Compound	Case	Functional	Remark	Basal-plane static dielectric constant at fixed strain	Static relative permittivity εr along c at constant strain
(Mg, Ge)-codoped w-AlN with Mg on 8.33% and Ge on 8.33% of cation sites	no applied stress, one SQS realization with cell contents Al40Mg4Ge4N48	DFT-r2SCAN	-	8.02	9.39
w-Al0.75Sc0.25N:Ga with Ga at 16.7% of cation sites	(0001) film, -2% biaxial strain, one Al28Sc12Ga8N48 SQS	DFT-PBEsol	not checked against measurements	9.66	11.70
w-Al0.75Sc0.25N:Lu with Lu at 12.5% of cation sites	no applied stress, one SQS realization with cell contents Al30Sc12Lu6N48	r2SCAN+rVV10	-	9.58	13.78
(Ca, Zr)-codoped w-GaN with Ca on 4.17% and Zr on 4.17% of cation sites	no applied stress, one SQS realization with cell contents Ga44Ca2Zr2N48	DFT-HSE06	not checked against measurements	9.69	11.16
wurtzite AlN with an Y cation site fraction of 16.7% and every dopant column along c fully occupied	supercell of Al40Y8N48, σij = 0 for all components	DFT (LDA)	-	9.61	11.50
(Na, Ga)-codoped w-ZnO with Na on 16.7% and Ga on 16.7% of cation sites	no applied stress, one SQS realization with cell contents Zn32Na8Ga8O48	r2SCAN+rVV10	not checked against measurements	8.96	9.32
wurtzite AlN with Zn on 12.5% of the cation sites and Hf on 12.5% of the cation sites	stress-free, one quasi-random Al36Zn6Hf6N48 cell	DFT-HSE06	-	8.93	13.09
wurtzite Al0.75Sc0.25N with hafnium substituted on 12.5% of cation sites and a compensating cation-vacancy concentration of 4.17% of cation sites	no applied stress, one SQS realization with cell contents Al28Sc12Hf6N48	DFT-HSE06	-	9.71	17.03
wurtzite Al0.75Sc0.25N with La on 8.33% of the cation sites	(0001) film at +1% biaxial strain, one quasi-random Al32Sc12La4N48 cell	DFT-r2SCAN	not checked against measurements	10.98	15.33
w-AlN:Er with Er at 33.3% of cation sites	no applied stress, one SQS realization with cell contents Al32Er16N48	DFT (LDA)	-	10.14	13.28
w-ZnO:Ca with Ca at 25% of cation sites	(0001) film, +1% biaxial strain, one Zn36Ca12O48 SQS	DFT-PBEsol	not checked against measurements	9.27	11.64
(Zn, Zr)-codoped w-GaN with Zn on 16.7% and Zr on 16.7% of cation sites	(0001) film, 0% biaxial strain, one Ga32Zn8Zr8N48 SQS	r2SCAN+rVV10	not checked against measurements	11.31	14.94
wurtzite GaN in which Be replaces 4.17% of the cations and O replaces 4.17% of the anions	no applied stress, one SQS realization with cell contents Ga46Be2N46O2	DFT-r2SCAN	not checked against measurements	9.90	10.65
(Zn, Ti)-codoped w-AlN with Zn on 16.7% and Ti on 16.7% of cation sites	(0001) film, +3% biaxial strain, one Al32Zn8Ti8N48 SQS	DFT-r2SCAN	not checked against measurements	10.69	14.07
w-GaN:Y with Y at 33.3% of cation sites	(0001) film, -3% biaxial strain, one Ga32Y16N48 SQS	DFT-PBEsol	not checked against measurements	12.15	14.00
w-GaN:Sc with Sc at 50% of cation sites	(0001) film, -2% biaxial strain, one Ga24Sc24N48 SQS	DFT-r2SCAN	not checked against measurements	10.84	13.43
w-Al0.75Sc0.25N:La with La at 16.7% of cation sites	(0001) film, -1% biaxial strain, one Al28Sc12La8N48 SQS	DFT-r2SCAN	not checked against measurements	12.72	15.83
(Sr, Si)-codoped w-AlN with Sr on 8.33% and Si on 8.33% of cation sites	no applied stress, one SQS realization with cell contents Al40Sr4Si4N48	DFT (LDA)	-	9.10	11.18
wurtzite AlN with hafnium substituted on 18.8% of cation sites and a compensating cation-vacancy concentration of 6.25% of cation sites	no applied stress, one SQS realization with cell contents Al36Hf9N48	r2SCAN+rVV10	-	8.98	15.66
(Ca, Si)-codoped w-GaN with Ca on 25% and Si on 25% of cation sites	no applied stress, one SQS realization with cell contents Ga24Ca12Si12N48	DFT-HSE06	not checked against measurements	10.63	11.60
wurtzite AlN with Sc on 25% of the cation sites	(0001) film at -1% biaxial strain, one quasi-random Al36Sc12N48 cell	DFT-PBEsol	not checked against measurements	9.46	12.16
w-Al0.67Sc0.33N:Lu with Lu at 16.7% of cation sites	no applied stress, one SQS realization with cell contents Al24Sc16Lu8N48	DFT-r2SCAN	-	10.15	15.21
(Zn, Ta)-codoped w-AlN with Zn on 16.7% and Ta on 8.33% of cation sites	no applied stress, one SQS realization with cell contents Al36Zn8Ta4N48	DFT-PBEsol	-	9.55	11.53
(Mg, Zr)-codoped w-AlN with Mg on 8.33% and Zr on 8.33% of cation sites	(0001) film, -3% biaxial strain, one Al40Mg4Zr4N48 SQS	DFT (LDA)	not checked against measurements	8.71	10.77
w-AlN:Er with Er at 8.33% of cation sites	no applied stress, one SQS realization with cell contents Al44Er4N48	DFT (LDA)	-	8.64	10.51
w-Zn0.67Mg0.33O:Be with Be at 16.7% of cation sites	no applied stress, one SQS realization with cell contents Zn24Mg16Be8O48	r2SCAN+rVV10	not checked against measurements	7.47	8.53
(In, Y)-codoped w-AlN with In on 4.17% and Y on 4.17% of cation sites	no applied stress, one SQS realization with cell contents Al44In2Y2N48	r2SCAN+rVV10	-	8.26	9.81
wurtzite GaN with Mg on 4.17% of the cation sites and Si on 4.17% of the cation sites	stress-free, one quasi-random Ga44Mg2Si2N48 cell	DFT-r2SCAN	not checked against measurements	9.57	10.57
(B, Lu)-codoped w-AlN with B on 16.7% and Lu on 16.7% of cation sites	no applied stress, one SQS realization with cell contents Al32B8Lu8N48	DFT-HSE06	-	9.91	13.43
w-Ga0.75Sc0.25N:In with In at 12.5% of cation sites	no applied stress, one SQS realization with cell contents Ga30Sc12In6N48	DFT-HSE06	not checked against measurements	10.26	12.36
w-GaN:Lu with Lu at 33.3% of cation sites	no applied stress, one SQS realization with cell contents Ga32Lu16N48	DFT-r2SCAN	not checked against measurements	10.51	12.98
wurtzite AlN with Sc on 37.5% of the cation sites	stress-free, one quasi-random Al30Sc18N48 cell	DFT-PBEsol	-	10.14	14.35